First-principles data

Calculations on Pt3Ir2 in #166 with TM yield a V/N of 15 A^3/atom.
With WC+SOC, we obtain for AlInPAs in #25 (uniaxial strain ∥ [001]: +1.5%) a calculated minimum direct band gap of 0.898 eV.
With TM, we obtain for USiS in P4/nmm (+1.6% biaxial strain in the (001) plane) a total magnetic moment per atom of 0.6 μ_B/atom.
With HSE06+D3(BJ), we obtain for Ti4O4TeS3 in I4mm a calculated minimum direct band gap of 1.111 eV and a median energy of optical transitions of 3.649 eV.
With HSE06, we obtain for HfFr2H6 in #164 an elastic stiffness coefficient c33 of 14.26 GPa, an elastic stiffness coefficient c44 of 7.25 GPa, a Hill-averaged Poisson ratio of 0.241, a polycrystalline longitudinal sound velocity of 1.962 km s⁻¹, a shear sound speed (polycrystalline) of 1.145 km s⁻¹ and a θ_D from elastic constants of 136.7 K.
Calculations on LuYO3 in #62 ((100) in-plane biaxial strain of +3%) with MACE-MPA-0 (machine-learned potential) yield a V/N of 14 A^3/atom.
With SCAN, we obtain for Ta6ZrC7 in #12 (+3% equibiaxial strain in (001), other strain components zero) an electronic density of states near the Fermi level (within about 0.4 eV) of 0.304 states/eV per atom.
With PBEsol, we obtain for Ga5N3P2 in #160 a V/N of 15 A^3/atom.